Simulation summary

r²SCAN gives Y2NiSn6 (space group Cmmm) a calculated band gap of 0.0 eV.
HSE06 predicts that Pb3WO6 (space group R3, No. 146) has a calculated band gap of 3.0 eV.
HSE06 gives Ba2IrTaSe6 (space group P-3m1) a calculated band gap of 1.1 eV.
HSEsol gives RbGeI3 (space group Pm-3m) a calculated band gap of 0.6 eV.
HSE06 predicts that TlAlTi3O8 (space group R-3m, No. 166) has a calculated band gap of 3.6 eV.
DD-RSH-CAM with spin-orbit coupling gives RbBaPS4 (space group Pnma, No. 62) a calculated band gap of 4.3 eV.
r²SCAN gives Fe2MnGa (space group R-3m, No. 166) a calculated band gap of 0.0 eV.
HSE06 gives Li2OsNbO6 (space group R3, No. 146) a calculated band gap of 2.1 eV.